DFT results

antiperovskite MgCo3C; r²SCAN; formation energy 0.05 eV per atom
Sr2Zn4In3Ga (P-4m2); r²SCAN; formation energy -0.36 eV per atom
Ba2CaF8 (C2/m); r²SCAN; formation energy -3.37 eV per atom
Mg4PdGa3 (Pmm2); r²SCAN; formation energy -0.31 eV per atom
TiTaCrRh (F-43m); r²SCAN; formation energy -0.33 eV per atom
RbPb2PuO6 (R3); r²SCAN; formation energy -1.85 eV per atom
NbPtZn (Immm); r²SCAN; formation energy -0.58 eV per atom
LiTlMnCl4 (P21/m); r2SCAN+U+rVV10; formation energy -1.56 eV per atom
Zr3Zn4In2 (C2/m); r²SCAN; formation energy -0.36 eV per atom
calcium zirconium selenide (P63/mmc); r2SCAN+rVV10; formation energy -1.51 eV per atom
Cu3FeO6 (Cmmm); r2SCAN+U; formation energy -0.76 eV per atom
NaLiCu2F8 (I422); r²SCAN; formation energy -2.11 eV per atom
Sr2Pd6BAs (R-3m); r²SCAN; formation energy -0.65 eV per atom
PbSn(PO4)2 (P21/c); r²SCAN; formation energy -2.18 eV per atom
Mn5Fe(PO4)6 (P1); r2SCAN+U; formation energy -2.27 eV per atom
Ho(IO3)3 (P21/c); r²SCAN; formation energy -1.07 eV per atom; vs experiment: Ho(IO3)3 (phase not stated): formation enthalpy = -1381 kJ/mol (298.15 K)
VZn (P21/m); r²SCAN; formation energy -0.02 eV per atom
Sc5N4 (R-3m); r²SCAN; formation energy -1.94 eV per atom
CaPd4In2Sn (R-3m); r²SCAN; formation energy -0.61 eV per atom
Sr2CrO4 (P21/c); r2SCAN+U; formation energy -2.80 eV per atom
BaSrAuSi3 (Fmmm); r²SCAN; formation energy -0.66 eV per atom
CsKAgSb (P21/m); r2SCAN+rVV10; formation energy -0.50 eV per atom
ScVCu4Al2 (P4/mmm); r²SCAN; formation energy -0.27 eV per atom
Ca2AgIn3 (Pmm2); r²SCAN; formation energy -0.50 eV per atom